Computed values

Within r2SCAN+rVV10, a Zn$_4$OS$_3$(110) slab in P-43m, cubic is found to have a surface energy γ of 0.65 J/m^2.

Within r2SCAN+rVV10, RaTiO3 in R3m is found to have a conduction-band effective mass of 2.39 m_e.

Within r2SCAN, an Al$_5$C$_3$N(10-10) slab in P6$_3$/mmc, hexagonal is found to have a surface energy γ of 1.76 J/m^2.

the mercury zinc telluride HgZnTe$_2$ in P-4m2, tetragonal was studied in PBEsol, where its calculated density equals 6.97 g/cm³ and its energy above the convex hull of competing phases equals 11 meV/atom.

Ca$_7$PbPd$_8$Te$_8$O$_{48}$ in P-3, trigonal was studied in r2SCANh, where its total magnetic moment per atom equals 0.00 μB per atom.

the Th-Cu-In compound Th$_2$Cu$_2$In in Cmmm, orthorhombic was studied in r2SCAN, where its modulus of elasticity in shear equals 33 GPa and its Young's modulus E equals 88 GPa.

Within r2SCAN+rVV10, the zinc gold gallium sulfide Zn$_3$AuGaS$_5$ in P1, triclinic is found to have a formation energy per atom of -0.75 eV/atom.

The (001) face of BaSeO$_4$ (barium selenate) in Pnma, orthorhombic was studied in r2SCAN+rVV10 (remark: about 0.5 eV more on a face of like energy), where its χ (semilocal DFT) equals 2.78 eV and its semi-local DFT ionization potential (IP) equals 7.64 eV.

Within r2SCAN, the barium lead ruthenium oxide Ba$_7$PbRu$_{16}$O$_{48}$ in P-31m, trigonal is found to have a calculated density of 5.55 g/cm³, an energy above the convex hull of competing phases of 3 meV/atom and a cohesive energy per atom of 5.13 eV/atom.

Interstitial Ni in Mg2GaSbN4 in Pmn21 was studied in the study of a defect (r2SCAN, against HSE06's band edges), where its mid-gap defect formation energy in the most favourable chemical-potential limit equals 3.27 eV and its interstitial E$_f$ at E$_F$ = E$_g$/2 (elemental chemical potential) equals 2.69 eV.

Within r2SCAN+rVV10, Y2O2Se in P-3m1 is found to have a total magnetic moment per atom of 0.00 μB per atom.

zinc-blende beryllium telluride was studied in HSE06, where its computed bandgap equals 2.71 eV. In experiments on BeTe (F-43m), the band gap is 2.8 eV.